Within r²SCAN+rVV10//rev-vdW-DF2, the reaction Ru(CH2CHCHCH2)(PhEt)(g) + 32/3 O3(g) → Ru(s) + 12 CO2(g) + 8 H2O(g) (PhEt: ethylbenzene) (remark: this method missed its lab check, putting depositions too far uphill) is found to have a ΔE_elec of reaction of -85.45 eV, a ΔrG at 200 °C, pi = 1 bar for every gas of -90.55 eV, a ΔrG at 300 °C, pi = 1 bar for every gas of -91.71 eV and a ΔrG at 400 °C, pi = 1 bar for every gas of -92.85 eV.
Within rev-vdW-DF2, the overall reaction WCl₅(g) + (5/3) (CH₃)₂NNH₂(g) → W(s) + (5/3) CH₃NCH₂(g) + (5/6) N₂(g) + 5 HCl(g) (remark: this method missed its lab check, putting depositions too far uphill) is found to have a ΔE_elec of reaction of 1.63 eV, a ΔrG at 200 °C, pi = 1 bar for every gas of -2.26 eV, a ΔrG at 300 °C, pi = 1 bar for every gas of -2.93 eV and a ΔrG at 400 °C, pi = 1 bar for every gas of -3.61 eV.